compound, case, theory, remark, effective Hubbard correlation energy U of the defect at charge 0 [eV]
H_i near the SiO2/4H-SiC(1-100) interface, "5.6 Å into the 4H-SiC from interface 2, bonded to 1 C at charge +1, bonded to 4 Si at charge -1", TASK, one site in one model; the same calculation in HSE06 missed its lab check, -1.52